Simulation summary

Q: What does r²SCAN give for half-Heusler yttrium platinum antimonide?
A: The shear modulus (Hill average) is 52.81 GPa, the Young's modulus (Hill average) is 136.2 GPa, the elastic constant C11 is 177.8 GPa, the elastic constant C12 is 72.97 GPa and the elastic constant C44 is 53.07 GPa.

Task: estimate the SevenNet-0 (machine-learned potential) result for ScInN2 (space group P3m1).
Answer: shear modulus (Hill average) 43.26 GPa, Young's modulus (Hill average) 117.3 GPa, elastic constant C11 210.5 GPa, elastic constant C12 117.6 GPa, elastic constant C13 103.4 GPa and elastic constant C33 163.0 GPa

Task: estimate the PET-OMat-S (machine-learned potential) result for CoCu (space group #59).
Answer: shear modulus (Hill average) 67.73 GPa, Young's modulus (Hill average) 178.9 GPa, Poisson's ratio (Hill average) 0.320, longitudinal speed of sound in a polycrystal 5.345 km/s, transverse speed of sound in a polycrystal 2.748 km/s and elastic Debye temperature 407.8 K

Q: What does PET-OMat-S (machine-learned potential) give for Sc3HfCu8 (space group #160)?
A: The shear modulus (Hill average) is 41.59 GPa, the Young's modulus (Hill average) is 110.6 GPa, the elastic constant C11 is 166.5 GPa, the elastic constant C12 is 81.89 GPa, the elastic constant C13 is 76.80 GPa and the elastic constant C33 is 168.8 GPa.

Task: estimate the PBE+D3(BJ) result for In2NP (space group #115).
Answer: shear modulus (Hill average) 34.35 GPa, Young's modulus (Hill average) 91.09 GPa, elastic constant C11 148.1 GPa, elastic constant C12 44.47 GPa, elastic constant C13 71.44 GPa and elastic constant C33 114.7 GPa

Q: What does PET-OMAD-S (machine-learned potential) give for PtInAl2 (space group #164)?
A: The shear modulus (Hill average) is 27.72 GPa, the Young's modulus (Hill average) is 74.38 GPa, the elastic constant C11 is 117.3 GPa, the elastic constant C12 is 49.15 GPa, the elastic constant C13 is 49.80 GPa and the elastic constant C33 is 187.1 GPa.

Q: What does MACE-MPA-0 (machine-learned potential) give for full-Heusler TaFe2Al (space group Fm-3m)?
A: The shear modulus (Hill average) is 123.3 GPa, the Young's modulus (Hill average) is 318.1 GPa, the elastic constant C11 is 398.4 GPa, the elastic constant C12 is 179.7 GPa, the elastic constant C44 is 133.6 GPa and the Poisson's ratio (Hill average) is 0.290.

Task: estimate the PET-OMat-S (machine-learned potential) result for lithium chloride (LiCl) (space group #186).
Answer: shear modulus (Hill average) 9.06 GPa, Young's modulus (Hill average) 24.20 GPa, elastic constant C11 36.57 GPa, elastic constant C12 19.55 GPa, elastic constant C13 17.61 GPa and elastic constant C33 37.74 GPa
Measurements on LiCl (NaCl structure, Fm-3m) find a Young's modulus of 47.97 GPa (polycrystal, 298 K, Voigt-Reuss-Hill average of single-crystal constants, from single-crystal elastic constants). Measurements on LiCl (rock salt, Fm-3m) find a shear modulus of 19.23 GPa (295 K, Hill average of measured single-crystal constants, ultrasonic pulse).

Q: What does rigid-ion Morse (force field) give for ZrTi3O8 (space group Cmmm)?
A: The shear modulus (Hill average) is 129.7 GPa, the Young's modulus (Hill average) is 328.3 GPa, the Poisson's ratio (Hill average) is 0.266, the longitudinal speed of sound in a polycrystal is 9.461 km/s, the transverse speed of sound in a polycrystal is 5.340 km/s and the elastic Debye temperature is 794.1 K.

Q: What does rev-vdW-DF2 give for rock-salt tin(II) selenide (space group #225)?
A: The shear modulus (Hill average) is 30.63 GPa, the Young's modulus (Hill average) is 76.75 GPa, the Poisson's ratio (Hill average) is 0.253, the longitudinal speed of sound in a polycrystal is 3.925 km/s, the transverse speed of sound in a polycrystal is 2.257 km/s and the elastic Debye temperature is 247.9 K.
Experiment gives SnSe (Pnma) a longitudinal speed of sound of 2730 m/s (ultrasonic pulse echo) and a transverse speed of sound of 1250 m/s (ultrasonic pulse echo). Experiment gives SnSe (orthorhombic, Pnma) a Debye temperature of 210 K (80 K). Experiment gives SnSe (α, Pnma) a shear modulus of 16 GPa, a Young's modulus of 39 GPa and a Poisson's ratio of 0.22.

Task: estimate the PET-OMAD-S (machine-learned potential) result for elemental silver (Ag) (space group #225).
Answer: shear modulus (Hill average) 40.62 GPa, Young's modulus (Hill average) 108.8 GPa, elastic constant C11 148.1 GPa, elastic constant C12 94.57 GPa, elastic constant C44 53.69 GPa and Poisson's ratio (Hill average) 0.339
Measurements on Ag (Fm-3m) find a shear modulus of 30.3 GPa (293 K, isotropic aggregate), a Young's modulus of 82.7 GPa (fcc), a C11 of 124 GPa (A1, single crystal, 298 K, adiabatic), a C12 of 93.7 GPa (single crystal, 298 K), a C44 of 46 GPa (cubic, single crystal, 298 K) and a Poisson's ratio of 0.354 (from Voigt-averaged single-crystal constants).

Task: estimate the DFT-LDA result for ε-InSe (space group P-6m2).
Answer: shear modulus (Hill average) 15.41 GPa, Young's modulus (Hill average) 39.32 GPa, elastic constant C11 70.50 GPa, elastic constant C12 24.36 GPa, elastic constant C13 15.32 GPa and elastic constant C33 33.56 GPa

Task: estimate the DFT-LDA result for cesium tin(IV) bromide (Cs2SnBr6) (space group #225) (at the lattice parameters of Cs2SnI6).
Answer: shear modulus (Hill average) 2.47 GPa, Young's modulus (Hill average) 5.41 GPa, elastic constant C11 6.11 GPa, elastic constant C12 0.28 GPa and elastic constant C44 2.21 GPa

Task: estimate the PET-OMAD-S (machine-learned potential) result for SnPb4CGe4 (space group R3m).
Answer: shear modulus (Hill average) 18.12 GPa, Young's modulus (Hill average) 48.11 GPa, elastic constant C11 73.04 GPa, elastic constant C12 35.96 GPa, elastic constant C13 28.49 GPa and elastic constant C33 87.01 GPa

Task: estimate the MACE-MPA-0 (machine-learned potential) result for Pb2RuTaO6 (space group #123).
Answer: shear modulus (Hill average) 55.34 GPa, Young's modulus (Hill average) 149.6 GPa, elastic constant C11 270.0 GPa, elastic constant C12 116.2 GPa, elastic constant C13 121.3 GPa and elastic constant C33 252.0 GPa

Task: estimate the rigid-ion Morse (force field) result for CaSrZr2O6 (space group P4/mmm).
Answer: shear modulus (Hill average) 98.64 GPa, Young's modulus (Hill average) 251.0 GPa, elastic constant C11 414.9 GPa, elastic constant C12 68.58 GPa, elastic constant C13 67.53 GPa and elastic constant C33 415.4 GPa